Computed values

Calculations on AlCu₂ (Cmcm) with r²SCAN yield a worst-axis resistivity scaling figure of merit ρ_0 × λ of 10.1 ×10⁻¹⁶ Ω m².
With r²SCAN, we obtain for Au₅CaGa₂ (Immm) a worst-axis resistivity scaling figure of merit ρ_0 × λ of 15.8 ×10⁻¹⁶ Ω m².
With r²SCAN, we obtain for Nb₃S₄ (C2/m) a worst-axis resistivity scaling figure of merit ρ_0 × λ of 488 ×10⁻¹⁶ Ω m².
With r²SCAN, we obtain for μ-Co₆Ta₇ a worst-axis resistivity scaling figure of merit ρ_0 × λ of 19.6 ×10⁻¹⁶ Ω m² and a current spin polarisation P of -2 %.
With r²SCAN, we obtain for Y2Pd3CuGe4 (P-4m2) a worst-axis resistivity scaling figure of merit ρ_0 × λ of 16.1 ×10⁻¹⁶ Ω m².
With r²SCAN, we obtain for Cu4Au3 (Immm) a worst-axis resistivity scaling figure of merit ρ_0 × λ of 10.3 ×10⁻¹⁶ Ω m².
With r²SCAN, we obtain for NiSbSe (Pmn2₁) a worst-axis resistivity scaling figure of merit ρ_0 × λ of 19.3 ×10⁻¹⁶ Ω m² and a current spin polarisation P of 5 %.
Calculations on GeNi₆S₂ (I4mm) with r²SCAN yield a worst-axis resistivity scaling figure of merit ρ_0 × λ of 129 ×10⁻¹⁶ Ω m² and a current spin polarisation P of 2 %.
Calculations on AlCo₂Tm₂ (Immm) with r²SCAN yield a worst-axis resistivity scaling figure of merit ρ_0 × λ of 25.0 ×10⁻¹⁶ Ω m².
Calculations on Ge₂MnNi₃ (P6₃/mmc) with r²SCAN yield a worst-axis resistivity scaling figure of merit ρ_0 × λ of 20.4 ×10⁻¹⁶ Ω m².
Calculations on Ag7Zn5Sn (Imm2) with r²SCAN yield a worst-axis resistivity scaling figure of merit ρ_0 × λ of 19.2 ×10⁻¹⁶ Ω m².
Calculations on La8Ru2Rh3 (C2/m) with r²SCAN yield a worst-axis resistivity scaling figure of merit ρ_0 × λ of 32.3 ×10⁻¹⁶ Ω m².